DFT results

According to r²SCAN+rVV10, Hf3Cl10 [P-1] has a density of 4.03 g/cc, a formation energy ΔE_cp relative to the most competing phases of 31 meV per atom and an atomization energy per atom of 4.62 eV/atom. According to r²SCAN, Ca2Cd2N [R-3m] has a density of 4.67 g/cc, a formation energy ΔE_cp relative to the most competing phases of 33 meV per atom, an atomization energy per atom of 2.80 eV/atom and a N(E_F) of 0.26 per eV per atom. According to r²SCAN+rVV10, Ta2BS2 [R-3m] has a density of 8.88 g/cc, a formation energy ΔE_cp relative to the most competing phases of 55 meV per atom, an atomization energy per atom of 6.90 eV/atom and a N(E_F) of 0.26 per eV per atom. At the r²SCAN level, Tb3CuSnSe7 [P63] shows a density of 6.85 g/cc and a formation energy ΔE_cp relative to the most competing phases of 18 meV per atom. Measurements on Tb3CuSnSe7 (P63) find a density of 7.0319 g/cm³ (hexagonal, calculated from lattice parameters). At the r²SCAN+rVV10 level, cubic CaLiN [F-43m] shows a density of 2.44 g/cc, a formation energy ΔE_cp relative to the most competing phases of 39 meV per atom and an atomization energy per atom of 3.65 eV/atom. At the r²SCAN+rVV10 level, tetragonal NaPSr [P4/nmm] shows a density of 3.10 g/cc and an atomization energy per atom of 3.18 eV/atom. At the r²SCAN+rVV10 level, tetragonal BaCu2Sb2 [I4/mmm] shows a density of 7.23 g/cc, a formation energy ΔE_cp relative to the most competing phases of 7 meV per atom, an atomization energy per atom of 3.77 eV/atom and a N(E_F) of 0.23 per eV per atom. According to r²SCAN, trigonal Al4Ga2Pt3 [P-3m1] has a density of 8.93 g/cc, a formation energy ΔE_cp relative to the most competing phases of 14 meV per atom, an atomization energy per atom of 4.98 eV/atom and a N(E_F) of 0.36 per eV per atom. According to r²SCAN+rVV10, hexagonal Bi3Li2Rh4 [P63/mcm] has a density of 11.16 g/cc, an atomization energy per atom of 3.99 eV/atom and a N(E_F) of 0.522 per eV per atom. According to r²SCAN+rVV10, rhombohedral AuInS2 [R-3m] has a density of 6.67 g/cc and an atomization energy per atom of 3.66 eV/atom. At the r²SCAN+rVV10 level, trigonal AgHPdPt [P3m1] shows a density of 13.81 g/cc, a formation energy ΔE_cp relative to the most competing phases of 86 meV per atom, an atomization energy per atom of 4.03 eV/atom and a N(E_F) of 0.32 per eV per atom. At the r²SCAN+rVV10 level, FeOCl-type INZr shows a density of 5.30 g/cc and an atomization energy per atom of 5.74 eV/atom. Experimentally, INZr (Pmmn) has a density of 5.31 g/cm³ (FeOCl type, X-ray density, X-ray powder diffraction). At the r²SCAN level, PaRuB2 [Pnma] shows a density of 11.62 g/cc, a formation energy ΔE_cp relative to the most competing phases of 61 meV per atom, an atomization energy per atom of 6.86 eV/atom and a N(E_F) of 0.76 per eV per atom. At the r²SCAN+rVV10 level, tetragonal Ba2F2NbO3 [I4mm] shows a density of 5.71 g/cc, an atomization energy per atom of 6.07 eV/atom and a N(E_F) of 0.24 per eV per atom. According to r²SCAN+rVV10, tetragonal SbSeY [P4/nmm] has a density of 6.38 g/cc, a formation energy ΔE_cp relative to the most competing phases of -25 meV per atom, an atomization energy per atom of 4.84 eV/atom and a N(E_F) of 0.07 per eV per atom. At the r²SCAN level, L12 Ir3Sc shows a density of 17.16 g/cc, a formation energy ΔE_cp relative to the most competing phases of 6 meV per atom, an atomization energy per atom of 7.01 eV/atom and a N(E_F) of 1.07 per eV per atom. At the r²SCAN level, KCdAs [P4/nmm] shows a density of 4.54 g/cc, a formation energy ΔE_cp relative to the most competing phases of -102 meV per atom and an atomization energy per atom of 2.16 eV/atom. According to r²SCAN, rhombohedral CTc3 [R-3m] has a density of 10.46 g/cc, an atomization energy per atom of 6.52 eV/atom and a N(E_F) of 0.785 per eV per atom. At the r²SCAN+rVV10 level, rhombohedral Br3CsGe shows a density of 4.24 g/cc, a formation energy ΔE_cp relative to the most competing phases of -28 meV per atom and an atomization energy per atom of 3.10 eV/atom. According to r²SCAN, tetragonal AuO2 [P42/mnm] has a density of 10.73 g/cc, a formation energy ΔE_cp relative to the most competing phases of 231 meV per atom, an atomization energy per atom of 2.93 eV/atom and a N(E_F) of 0.28 per eV per atom. At the r²SCAN level, rhombohedral F6LiNaPb2 [R3] shows a density of 6.59 g/cc, a formation energy ΔE_cp relative to the most competing phases of 31 meV per atom and an atomization energy per atom of 4.08 eV/atom. According to r²SCAN+rVV10, rhombohedral Be6F30K7Li6P [R3] has a density of 1.98 g/cc and an atomization energy per atom of 4.66 eV/atom. At the r²SCAN level, Pt5Ga3 [Cmmm] shows a density of 16.53 g/cc, a formation energy ΔE_cp relative to the most competing phases of 23 meV per atom, an atomization energy per atom of 5.20 eV/atom and a N(E_F) of 0.32 per eV per atom. According to r²SCAN, LiNbO3-type LiO3Ta has a density of 7.45 g/cc, a formation energy ΔE_cp relative to the most competing phases of -38 meV per atom and an atomization energy per atom of 6.56 eV/atom. In experiments on LiO3Ta (R3c), the density is 7.458 g/cm³ (single crystal, near-stoichiometric composition).